Computed values

r2SCAN+rVV10 predicts that MgHf(BO3)2 (space group R-3, no. 148) has a formation energy of -3.13 eV per atom. r2SCAN meta-GGA gives the (001) surface of Fe10BeZn (space group P4/mmm) a surface energy per unit area of 1.73 J/m^2. r2SCAN+rVV10 predicts that PdPt2Sn3S3 (space group Pca2_1, no. 29) has an elastic shear modulus of 63 GPa and a modulus of elasticity in tension of 162 GPa. r2SCAN, from the Fermi surface predicts that Nb4N5 (space group I4/m, no. 87) has a mean intraband plasma frequency of 5.05 eV.